Calculated properties

compound & space group & case & method & result & lab value \\
\hline
Nb3Te4 & No. 12 & - & DFT (r2SCAN) & calculated band gap with SOC 0.00 eV & Nb3Te4 (Nb3Te4 type, P63/m): band gap 0 eV (a metal, no gap) \\
Y6RuI10 & P-1 & 99Ru Mössbauer spectrum & r2SCAN+rVV10 & Ru Mössbauer shift δ (w.r.t. Ru metal) 0.51 mm/s; signed quadrupole coupling constant (QCC) of Ru 3.11 mm/s; electric field gradient (EFG) V_zz at ruthenium nuclei 40.1 ×10²¹ V/m²; η_Q(Ru) 0.04 & - \\